Task: estimate the DFT-r2SCAN result for VMn₄Al₃ (space group P4/mmm).
Answer: shear modulus 65.5 GPa, Young's modulus 159 GPa, Poisson ratio 0.22, density 5.20 g/cm³, hydrostatic bulk modulus 93.0 GPa and universal anisotropy index 2.8

Q: What does DFT-r2SCAN give for Zr₄O (space group Cmce) (remark: metallic, and in good metals electrons carry most of the heat)?
A: The bulk over shear modulus is 2.11, the longitudinal sound speed is 5.54 km/s, the transverse sound speed is 2.98 km/s, the mean sound speed is 3.33 km/s, the Debye temperature is 370 K and the minimum lattice thermal conductivity is 0.89 W/(m K).

Task: estimate the DFT-HSE06 result for Ba4ZnNb3O12 (space group Im-3m).
Answer: calculated gap of one spin 3.94 eV

Task: estimate the r2SCAN+rVV10 result for Y₂AlTe (space group Cmcm).
Answer: interband ε2 (3 eV) 6.2 and interband ε2 (5 eV) 8.6

Task: estimate the r2SCAN+U shifted to the HSE06 gap result for KCuNiF₆ (space group Ima2).
Answer: calculated onset above band gap 0.07 eV, onset of direct absorption at 10 per μm 2.32 eV, direct absorption at 589 nm 2.6 per μm and efficiency of an ideal solar cell 0.5 μm thick by direct absorption 22.9 %

Task: estimate the DFT-r2SCAN result for CrFe₂Co (space group P4/mmm).
Answer: interband ε2 (3 eV) 20 and interband ε2 (5 eV) 7.4

Task: estimate the DFT-r2SCAN result for TiPd₃Pt₆ (space group P2₁/m).
Answer: nearest neighbours (Ti–Pt) 2.62 Å, nearest neighbours (Pt–Pt) 2.71 Å, nearest neighbours (Pd–Pd) 2.75 Å and nearest neighbours (Pd–Pt) 2.76 Å

Task: estimate the r2SCAN+U result for NiTiO3 (space group P1).
Answer: electron mass (at 7° from c) 11 m_e, electron mass (at 23° from [1−10]) 19 m_e and electron mass (at 17° from [110]) 36 m_e